Computed values

monoclinic lithium barium gallium phosphide (LiBaGaP<sub>2</sub>) [No. 12], (100) face, 21.6 Å thick by MS1 → E<sub>vac</sub> − E<sub>CBM</sub> 2.43 eV
tetragonal intermetallic TaW<sub>5</sub>Au<sub>2</sub> [No. 115] by r2SCAN → D(E) averaged from about 0.4 eV below to about 0.4 eV above E<sub>F</sub> 0.778 states/eV per atom
Ag2Cu [P-3m1], Li substituting for Ag (site 1 of 3), 1 in 24 by r2SCAN → D(E) averaged from about 0.4 eV below to about 0.4 eV above E<sub>F</sub> 0.271 states/eV per atom
(010)-oriented monoclinic ordered AlAs<sub>0.6</sub>Sb<sub>0.4</sub> surface [No. 8], 4.2 Å thick by PBEsol → IP 5.38 eV
orthorhombic intermetallic Ru<sub>3</sub>CuAl<sub>6</sub> [No. 38] by r2SCAN+D3(BJ)-ATM → ΔH<sub>f</sub> -0.61 eV/atom
TaIr [Pmma], Mn substituting for Ta (site 2 of 2), 1 in 12 by PBEsol+DMFT → largest screened d-shell local moment in the paramagnetic phase 2.834 μ_B, largest unscreened (instantaneous) d-shell local moment 3.202 μ_B
tetragonal Zn<sub>4</sub>P<sub>2</sub>BrCl [No. 82] by HSE06 → electron effective mass m* 0.20 mₑ
trigonal InGa<sub>2</sub>P<sub>2</sub>As [No. 156], Si substitutional on As (site 2 of 2), on 1 of 6 sublattice sites by PBEsol → substitutional energy 1.35 eV
(010)-oriented monoclinic HgZn<sub>4</sub>S<sub>3</sub>Te<sub>2</sub> surface [No. 8], 4.1 Å thick by PET-OMat-S (machine-learned potential) → specific surface energy 0.15 J m⁻²
monoclinic indium aluminum phosphide (InAl<sub>2</sub>P<sub>3</sub>) [No. 9], (010) face, 5.9 Å thick by r2SCAN+D4 → E<sub>vac</sub> − E<sub>CBM</sub> 4.66 eV
hexagonal lithium zinc silicide (Li<sub>2</sub>ZnSi) [No. 194], (0001) face, 16.3 Å thick by MS-PBEl → D(E) averaged from about 0.2 eV below to about 0.2 eV above E<sub>F</sub> 0.091 states/eV per atom
tetragonal intermetallic RuPtAl<sub>2</sub> [No. 123], Pd substitutional on Pt, on 1 of 8 sublattice sites by PBEsol → substitutional energy 0.30 eV
(110)-oriented monoclinic intermetallic Mg<sub>2</sub>Pd<sub>4</sub>Sn<sub>3</sub> surface [No. 12], 7.8 Å thick by r2SCAN → electron work function 3.90 eV
tetragonal In<sub>4</sub>Sb<sub>3</sub>Se [No. 121], neutral vacant Se site, 32 atoms per supercell, pure elements as reference by SevenNet-0 (machine-learned potential) → formation enthalpy 1.85 eV
(110)-oriented tetragonal intermetallic MgSc<sub>2</sub>Ir surface [No. 123], 17.6 Å thick by rev-vdW-DF2 (remark: doubtful) → D(E) averaged from about 0.2 eV below to about 0.2 eV above E<sub>F</sub> 0.675 states/eV per atom
monoclinic CsTaAsPO<sub>8</sub> [No. 8] by r2SCAN (remark: doubtful: two programs disagree under PBEsol) → hole effective mass (harmonic mean over directions) 4.332 mₑ